Calculations on the reaction PH2* → PH* + H* (decomposition of an adsorbed fragment; the group's H moves to a surface Si atom that is two bonds from its site, and its P atom bonds to a surface Si atom that is two bonds from its site) at the two atoms of one dimer (Ge-PH2 and Ge-H) on otherwise clean Si(001)-(2×1) surface (2.36 nm² supercell) with transition-state theory on rev-vdW-DF2//r2SCAN+rVV10 (remark: r2SCAN+rVV10 missed its lab check on barriers; a bare dimer is flat rather than buckled in some state) yield a base-10 logarithm of the barrier-crossing rate constant in s⁻¹ at 400 °C of 5.8, a base-10 logarithm of the barrier-crossing rate constant in s⁻¹ at 600 °C of 7.4, a base-10 logarithm of the barrier-crossing rate constant in s⁻¹ at 800 °C of 8.4 and a base-10 logarithm of the barrier-crossing rate constant in s⁻¹ at 1000 °C of 9.1.

With transition-state theory on RPBE//r2SCAN+rVV10, we obtain for the reaction H* + H* → H2(g) (recombinative desorption) at the two atoms of one dimer (Si-H and Si-H) on otherwise clean Si(001)-2×1, calculated in a cell of four dimers (1.18 nm² supercell) (remark: r2SCAN+rVV10 missed its lab check on barriers) a base-10 logarithm of the barrier-crossing rate constant in s⁻¹ at 400 °C of -3.4, a base-10 logarithm of the barrier-crossing rate constant in s⁻¹ at 600 °C of 0.5, a base-10 logarithm of the barrier-crossing rate constant in s⁻¹ at 800 °C of 2.9 and a base-10 logarithm of the barrier-crossing rate constant in s⁻¹ at 1000 °C of 4.6.

With transition-state theory on r2SCAN+rVV10, we obtain for the reaction Hf-O-H* + SiCl4 → Hf-O-SiCl3* + HCl (next cycle's ligand exchange; following O-H* + HfCl4 → O-HfCl3* + HCl and then O-HfCl3* + H2O → O-HfCl2(OH)* + HCl and then O-HfCl2(OH)* + H2O → O-HfCl(OH)2* + HCl and then O-HfCl(OH)2* + H2O → O-Hf(OH)3* + HCl; the grafted Hf is bonded to one O and one OH of the surface) on α-cristobalite SiO2(101) with 4.9 single Si-OH groups per nm² (1.63 nm² supercell) (remark: this method missed its lab check on barriers) a log10(k/s⁻¹) from an intermediate at 300 °C of 4.4 and a log10(k/s⁻¹) from an intermediate at 400 °C of 5.6.